DFT results

1. GaAs [F-43m], As vacancy at the As-core Lomer dislocation, Burgers vector 1/2⟨110⟩, line along ⟨110⟩, glide plane (001), core structure: 5/7 ring, one defect per 16.0 Å of line: r²SCAN (remark: this method missed its lab check in Si; includes the potential of a charged line, which depends on the cell; the crystal between the cell's cores is strongly sheared) segregation energy to the dislocation with E_F at VBM + 0.24 eV, sign chosen so that positive means attraction 1.35 eV, segregation energy to the dislocation with E_F at VBM + 0.37 eV, sign chosen so that positive means attraction 1.52 eV
2. Ge [Fd-3m], interstitial carbon atom at a 90° Shockley partial dislocation, Burgers vector 1/6⟨112⟩, line along ⟨110⟩, glide plane (111), core structure: glide set, with the double-period reconstruction, one defect per 16.1 Å of line: dielectric-dependent r2SCAN hybrid on r2SCAN geometries (remark: the same calculation in r2SCAN missed its lab check in Si; the core shifts or is rebuilt, so it depends on the defects' spacing; an electronic state is unsure) E_b to the dislocation (q = 0, E_b > 0 attractive) 2.09 eV
3. SiC [P63mc], germanium on the silicon sublattice at the Si core of a basal 30° Shockley partial, 4H polytype, Burgers vector 1/3⟨1-100⟩, line along ⟨11-20⟩, glide plane (0001), core structure: glide set, with its core atoms paired along the line, one defect per 12.3 Å of line: dielectric-dependent r2SCAN hybrid on r2SCAN geometries (remark: the same calculation in r2SCAN missed its lab check in Si) E_b to the dislocation (q = 0, E_b > 0 attractive) 0.16 eV
4. Si [Fd-3m], substitutional O on the Si site at a perfect screw dislocation, Burgers vector 1/2⟨110⟩, line along ⟨110⟩, core structure: glide set, reconstructed with a double period, one defect per 15.4 Å of line: HSE06 on r2SCAN geometries (remark: the same calculation in r2SCAN missed its lab check) E_b to the dislocation (q = 0, E_b > 0 attractive) 2.52 eV
5. W [Im-3m], Fe on W's site at the ⟨100⟩ edge dislocation, Burgers vector ⟨100⟩, line along ⟨011⟩, glide plane (011), one defect per 8.9 Å of line: r2SCAN on PBEsol geometries (remark: this method missed its lab check; relaxed with another moment than this method's) E_b to the dislocation, positive if attractive 1.67 eV